Q: What does GGA-PBEsol give for a 2D form of WSSe (-1% equibiaxial in-plane strain) (remark: doubtful)?
A: The ionization energy is 5.75 eV.

Q: What does HSE06@PBE give for a 2D form of InGaSe2 (uniaxial strain of +3.2% parallel to the shortest primitive vector, no Poisson relaxation)?
A: The ionization energy is 6.24 eV.

Task: estimate the HSE06@PBE result for a sheet of Sb2Te3 (+2% uniaxial strain in its plane, at right angles to a shortest lattice vector).
Answer: ionization energy 4.95 eV

Task: estimate the PBE0@PBE result for a 2D form of SnPtSe4.
Answer: ionization energy 6.38 eV

Task: estimate the HSE06@PBE result for a 2D form of SnBi2Te4.
Answer: ionization energy 5.06 eV

Q: What does HSE06@PBE give for a 2D form of WMoS4?
A: The ionization energy is 6.00 eV.

Q: What does revTPSS give for a sheet of W3MoS7Te (+2.4% biaxial strain in its plane) (remark: doubtful)?
A: The ionization energy is 5.17 eV.

Q: What does LDA give for a 2D form of boron nitride (BN) (uniaxial strain of +2.4% parallel to the shortest primitive vector, no Poisson relaxation)?
A: The ionization energy is 6.14 eV.

Task: estimate the WC result for a sheet of GeBi2Te4 (+1% uniaxial strain along a shortest lattice vector) (remark: doubtful).
Answer: ionization energy 4.66 eV

Q: What does r²SCAN give for a 2D form of BiSbSe3?
A: The ionization energy is 5.80 eV.

Q: What does PBE0@PBE give for a sheet of HfZrS4?
A: The ionization energy is 7.33 eV.

Task: estimate the HSE result for a sheet of Mo2S3Se (+2% biaxial strain in its plane) (remark: doubtful).
Answer: ionization energy 6.31 eV